DFT results

Formula  System  Functional  Remark  XPS chemical shift of Ti 2p3/2 from the substrate component [eV]  Initial-state term of ΔE_B(Ti 2p3/2) relative to the substrate line [eV]  Screening component of the substrate-referenced titanium 2p3/2 binding-energy shift [eV]
chlorinated rutile TiO2(110), with 2.6 terminal Cl and 2.6 bridging Cl per nm²  surface Ti atom (bonded to 5 O, and to F of the adsorbate; 2.4 Å below the adsorbate-free surface's top heavy atom) beside reacted F2 (split into 2 × F (on Ti)), coverage 0.87 per nm²  r²SCAN ΔSCF on r²SCAN+rVV10 geometries  its lab check passed, but had no case like this; the substrate's Ti line converged slowly; other products may be lower; less sure for a transition metal in a compound  -0.07  -0.38  0.31
bare, unpassivated (001) surface of the C54 polymorph of TiSi₂  surface Ti atom (bonded to 8 Si, and to Br of the adsorbate; 0.1 Å above the adsorbate-free surface's top heavy atom; one of 2 alike) beside intact adsorbed TiBr4, θ = 0.64 nm⁻²  r²SCAN ΔSCF on r²SCAN+rVV10 geometries  its lab check passed, but had no case like this; the thin slab distorts; the surface is metastable, as it has a lower form; partly dissociated, with a bond stretched by over 18%  0.72  1.04  -0.32